Simulation summary

| formula | symmetry | method | calculated widest gap near the Fermi level [eV] | calculated gap between filled and empty levels [eV] |
|---|---|---|---|---|
| PdSnS$_{4}$ | C2/m | HSE06+D3(BJ) | 1.188 | 1.188 |